Calculated properties

Within HSE06, an interstitial H atom next to an interstitial H atom in β-Si₃N₄ in #176 is found to have a binding energy (positive if they attract) (Fermi level at the valence band's top) of -0.84 eV, a binding energy (positive if they attract) (Fermi level at mid-gap) of 2.15 eV, a binding energy (positive if they attract) (Fermi level at the conduction band's bottom) of -0.37 eV and a binding energy (positive if they attract) (between neutral defects) of 4.29 eV. a Co₂Ir₃(011̄2) slab in #166 (Ir termination above Co, Ir and Co) was studied in r2SCAN, where its outer atoms move out from slab middle (Ir) equals -0.10 Å. Within HSE06, an interstitial H atom in ordered Ga₀.₇₅Al₀.₂₅N in #8 is found to have a transition level above valence band (+1/-1) of 2.84 eV and a transition level below conduction band (+1/-1) of 0.89 eV. Within r²SCAN+rVV10, a C₁₄H₂₈Cu₂O₂₀(011) slab in #2 (H (out of H₃O₂) termination above half a layer of O, 2 H (out of H₄O), H, H₂O (out of H₄O), half a layer of O, CuO, O, H, H₂O₂ (out of H₃O₂) and H, from the bulk band edges) is found to have an ionization energy of 5.90 eV. A Li dopant on a Ca site in Ca₃AlN₃ in #14 (site 4e at 0.35 0.72 0.8) was studied in r²SCAN with HSE06 band edges (remark: further charges may be stable), where its zero phonon line (electron capture at charge 0) equals 3.01 eV, its relaxation energy (electron capture at charge 0) equals 0.65 eV, its mean phonon energy (electron capture at charge 0) equals 55 meV, its lower bound on the Huang Rhys factor (electron capture at charge 0) equals 11.8, its classical barrier to nonradiative capture (electron capture at charge 0) equals 2.15 eV and its emission peak if radiative (electron capture at charge 0) equals 2.36 eV. BiPoCl in P3m1 was studied in r²SCAN+rVV10, where its volume equals 33.6 Å³/atom. a CoSnTeO₆(0001) slab in #163 (half a layer of Co termination above 3 O) was studied in r²SCAN+U, where its surface energy equals 0.62 J/m2. An As vacancy next to a Si dopant on an As site in cubic BAs in #216 was studied in HSE06 (remark: Si_As–v_As(0) can rearrange into a lower defect), where its net spin moment (charge 0) equals 0 μB. NaSnS₂ in #166 was studied in r2SCAN, where its formation energy equals -0.81 eV/atom. Within r2SCAN, Na₆Be₈O₁₁ in #2 is found to have an energy above hull of 4 meV/atom, a cohesive energy of 5.16 eV/atom and a density of 2.50 g/cm³. A Li dopant on a Cd site in CdIn₄As₄S in #160 (in the growth that favours it most) was studied in r²SCAN+rVV10 with HSE06 band edges, where its formation energy with Fermi level at valence band top (charge 0) equals 0.82 eV and its formation energy with Fermi level at valence band top (charge -1) equals 0.85 eV. A P dopant on a Si site in Cu₂SiSeS₂ in #44 was studied in r²SCAN with HSE06 band edges, where its zero phonon line (electron capture at charge +1) equals 0.77 eV, its relaxation energy (electron capture at charge +1) equals 0.31 eV, its mean phonon energy (electron capture at charge +1) equals 30 meV, its lower bound on the Huang Rhys factor (electron capture at charge +1) equals 10.3, its classical barrier to nonradiative capture (electron capture at charge +1) equals 0.17 eV and its emission peak if radiative (electron capture at charge +1) equals 0.46 eV. Within HSE06, a chalcopyrite CuAlSe₂(102) slab (CuAlSe₂ termination above CuAlSe₂, from the bulk band edges) is found to have an electron affinity of 3.72 eV. A S vacancy in wurtz-stannite Li₂CdSnS₄ (site 2a at 0 0.68 0.63) was studied in r²SCAN with HSE06 band edges (remark: further charges may be stable), where its transition level above valence band (+2/0) equals 1.11 eV and its transition level below conduction band (+2/0) equals 1.95 eV. Within r²SCAN with HSE06 band edges, N on S's site in Sr2Bi2O2S3 in C2/m (site 4i at 0.37 0 0.29) is found to have an emission width at 300 K (electron capture at charge 0) of 0.46 eV. Within HSE06, B on Si's site next to Hf on Si's site in alpha-quartz SiO2 in P3221 (remark: shallow levels aren't counted) is found to have a lowest stable charge of -1 e.